[DFT (r2SCAN)] Li4NiFe3O8 in C2/m, no. 12: calculated density = 4.47 g/cm³
[r2SCAN+D3] BiSbTe3 in R3m, no. 160: calculated density = 6.99 g/cm³, E_hull (compound itself excluded from the hull) = 2 meV per atom
[DFT-PBE] K2NiAs2 in Immm: calculated density = 3.46 g/cm³, E_hull (compound itself excluded from the hull) = 57 meV per atom, cohesion energy = 2.86 eV/atom, electronic DOS g(E_F) = 0.535 per eV per atom
[DFT-PBE] Li6CoAl3 in P4mm, no. 99: calculated density = 1.87 g/cm³, E_hull (compound itself excluded from the hull) = 39 meV per atom, cohesion energy = 2.68 eV/atom, electronic DOS g(E_F) = 0.35 per eV per atom
[DFT-PBE] W3SbS4Br in P31m, no. 157: calculated density = 6.53 g/cm³, E_hull (compound itself excluded from the hull) = 192 meV per atom, cohesion energy = 5.07 eV/atom
[DFT (r2SCAN)] Lu6FeSb2 in P-62m, no. 189: calculated density = 9.94 g/cm³, E_hull (compound itself excluded from the hull) = -20 meV per atom, cohesion energy = 4.55 eV/atom, electronic DOS g(E_F) = 0.56 per eV per atom
[DFT (r2SCAN)] Cs2Rh2F13 in P-1, no. 2: calculated density = 4.13 g/cm³, E_hull (compound itself excluded from the hull) = 32 meV per atom, cohesion energy = 3.33 eV/atom
[DFT-PBE] AgAsS2 in P2_1, no. 4: calculated density = 4.41 g/cm³, E_hull (compound itself excluded from the hull) = 44 meV per atom, cohesion energy = 2.99 eV/atom; vs observed: AgAsS2 (smithite, C2/c): density 4.88 g/cm³ (directly measured on mineral)
[DFT (r2SCAN)] ScHfW6N2 in P4mm, no. 99: calculated density = 15.76 g/cm³, E_hull (compound itself excluded from the hull) = 143 meV per atom, cohesion energy = 7.48 eV/atom, electronic DOS g(E_F) = 0.69 per eV per atom
[DFT (r2SCAN)] ScZrPd in I4mm, no. 107: calculated density = 6.76 g/cm³, E_hull (compound itself excluded from the hull) = 117 meV per atom, cohesion energy = 5.09 eV/atom, electronic DOS g(E_F) = 0.88 per eV per atom
[r2SCAN+rVV10] Cs4FeS5 in P-1: calculated density = 3.49 g/cm³, cohesion energy = 3.45 eV/atom
[r2SCAN+rVV10] CsCrCl3 in C2221: calculated density = 3.68 g/cm³, E_hull (compound itself excluded from the hull) = -14 meV per atom, cohesion energy = 3.58 eV/atom